{"compound": "4H-SiC", "space_group": "P63mc", "system": "Cl on C's site, 4H polytype, charge +1, Cs symmetry, atom: the defect's Cl, with 4 Si as neighbours", "method": "RPBE at r2SCAN's lattice", "remark": "the ground state's spin is unsure", "Einstein wavenumber ν̃_E in the stiffest direction with the remaining atoms held fixed (supercell of 96 sites, one k-point) [1/cm]": 282}